{"formula": "GdBi17Te17Se18S", "sg": "Cm", "xc": "r2SCAN+rVV10", "remark": "the magnetic order is undecided", "largest atomic moment [μB]": 7.01, "magnetisation [T]": 0.05, "lead of parallel spins over the best other order [meV per magnetic atom]": 0.0}